{"compound": "In2 O6 Sn1 Sr1(11-20) surface", "space_group": "R-3", "system": "thickness t = 11.1 Å", "method": "r2SCAN", "electron affinity [eV]": 4.4}
{"compound": "In1 Sc1 Zn1(10-10) surface", "space_group": "P-62m", "system": "thickness t = 19.7 Å", "method": "PBEsol", "surface energy γ [J m-2]": 1.3}
{"compound": "Al9 Ni1 Pt5", "space_group": "P3m1", "system": "neutral Al vacancy defect (site 1 of 9), supercell size: 45 atoms", "method": "HSE06", "N(E) within ~0.4 eV of EF [states/eV per atom]": 0.200}
{"compound": "Nb2WMoSi8", "space_group": "Cmm2", "system": "neutral W-on-Si antisite (next to 1 Mo, 4 Nb and 5 Si), 36-atom cell", "method": "SG4", "N(E) within ~0.4 eV of EF [states/eV per atom]": 0.288}
{"compound": "Ca5Mg", "space_group": "P-6m2", "method": "r2SCAN", "N(E) within ~0.2 eV of EF [states/eV per atom]": 1.131}
{"compound": "TaPd2", "space_group": "Immm", "method": "mBEEF", "N(E) within ~0.4 eV of EF [states/eV per atom]": 0.565}
{"compound": "wurtzite InN", "space_group": "P63mc", "system": "Ta atom occupying an In lattice site, 1 out of 18", "method": "MS0", "remark": "doubtful: it includes the strain energy of another functional's geometry", "substitutional energy [eV]": -1.9}
{"compound": "MgAu2AgAl2", "space_group": "P-3m1", "method": "PET-MAD-S 1.6 (machine-learned potential)", "E_form [eV per atom]": -0.4}
{"compound": "Cu3 Ni1 Sc4", "space_group": "P4/mmm", "system": "neutral Ni vacancy defect, supercell size: 32 atoms", "method": "HSE06", "N(E) within ~0.4 eV of EF [states/eV per atom]": 0.560}
{"compound": "Cu1 Pt2 Ti1(100) surface", "space_group": "I4/mmm", "system": "thickness t = 7.8 Å", "method": "PBEsol", "work function Φ [eV]": 4.9}
{"compound": "NaAlPO4F", "space_group": "C2/c", "system": "neutral O interstitial, 48-atom cell, from the pure elements", "method": "SevenNet-l3i5 (machine-learned potential)", "formation energy [eV]": 2.4}
{"compound": "1T-CrTe2", "system": "neutral interstitial H, supercell size: 27 atoms", "method": "rev-vdW-DF2", "maximum atomic displacement in the host lattice [Å]": 0.134}
{"compound": "Ge4 Ni1 Pt3 Ti4", "space_group": "Amm2", "system": "As atom occupying a Ge lattice site (next to 4 Pt), 1 out of 8", "method": "r2SCAN", "substitutional energy [eV]": 0.5}
{"compound": "C1 Mg1 Sc1 Zr2", "space_group": "P4/mmm", "system": "O atom occupying a C lattice site, 1 out of 6", "method": "r2SCAN", "substitutional energy [eV]": -4.2}
{"compound": "SrCo2Ga2", "space_group": "P4/nmm", "system": "(100) surface, 6.2 Å film", "method": "optB88-vdW", "N(E) within ~0.2 eV of EF [states/eV per atom]": 0.989, "degree of spin polarisation around EF [%]": -20.41, "largest single-site spin moment (m_max) [μ_B]": 0.955}
{"compound": "Ir5 Mo2 Pt1", "space_group": "Amm2", "system": "neutral Mo vacancy defect (site 1 of 2), pure-element reservoirs, 32-atom supercell", "method": "r²SCAN+SOC", "formation energy [eV]": 1.9}
{"compound": "Al4 As1 In1 P4(11-20) surface", "space_group": "R3m", "system": "thickness t = 4.0 Å", "method": "r2SCAN", "surface energy γ [J m-2]": 0.7}
{"compound": "Al1 Ga2 Sr1(001) surface", "space_group": "Pnma", "system": "thickness t = 5.7 Å", "method": "r²SCAN+SOC", "remark": "doubtful", "work function Φ [eV]": 3.4}
{"compound": "As2 Nb1", "space_group": "C2/m", "system": "Mn atom occupying a Nb lattice site, 1 out of 16", "method": "r2SCAN", "a [Å]": 9.351, "lattice parameter b [Å]": 3.419, "c-axis lattice parameter [Å]": 7.836, "average nearest-neighbor distance at the 11-coordinate dopant site [Å]": 2.871, "relative change in mean atomic volume [%]": -0.325}
{"compound": "In1 Ni2 Np2(100) surface", "space_group": "P4/mbm", "system": "thickness t = 7.0 Å", "method": "HSEsol", "remark": "not the ground state", "magnetic moment [μ_B/atom]": 1.6}
{"compound": "LuWN3", "space_group": "R3c", "method": "PBEsol", "theoretical energy gap [eV]": 1.5}
{"compound": "Ag1 Al1 Hg2 S4(100) surface", "space_group": "I-42m", "system": "thickness t = 14.4 Å", "method": "HISS", "theoretical energy gap [eV]": 2.5}
{"compound": "Cd2 Mg3 Se3 Te3 Zn1", "space_group": "Cm", "method": "PBEsol", "electron effective mass m* [m_e]": 0.12}
{"compound": "Ni7 Pt3", "space_group": "Pmm2", "method": "PBEsol", "incompressibility [GPa]": 240}
{"compound": "AlB2-type TaB2", "system": "Nb atom occupying a Ta lattice site, 1 out of 8", "method": "WC", "N(E) within ~0.4 eV of EF [states/eV per atom]": 0.316}
{"compound": "I1 La1 Ni1 O6(11-20) surface", "space_group": "P312", "system": "thickness t = 5.2 Å", "method": "HSE06", "VBM depth below vacuum [eV]": 6.8}
{"compound": "Al5 Hf1 Rh2(100) surface", "space_group": "I4/mmm", "system": "thickness t = 4.1 Å", "method": "HSE06", "work function Φ [eV]": 4.3}
{"compound": "Rb2N3I", "space_group": "P4/mbm", "system": "As substituting for N (5-fold site), 1 in 12", "method": "SevenNet-0 (machine-learned potential)", "substitutional energy [eV]": 1.9}
{"compound": "Ru5 V3(100) surface", "space_group": "Pbam", "system": "thickness t = 10.4 Å", "method": "PBEsol", "N(E) within ~0.2 eV of EF [states/eV per atom]": 0.774}
{"compound": "Te1 Zr1", "space_group": "P4/nmm", "system": "isolated sheet, 3-layer stack", "method": "r²SCAN+D3(BJ)", "work function Φ [eV]": 3.6}
{"compound": "CaCu5-type LaNi5", "space_group": "P6/mmm", "method": "rSCAN", "N(E) within ~0.4 eV of EF [states/eV per atom]": 0.883, "degree of spin polarisation around EF [%]": -49.60, "largest single-site spin moment (m_max) [μ_B]": 0.424}
{"compound": "Ge1 Si7", "space_group": "C2/m", "method": "HSE06", "theoretical widest DOS gap near the Fermi level EF [eV]": 0.853, "theoretical energy gap between occupied and unoccupied states [eV]": 0.853}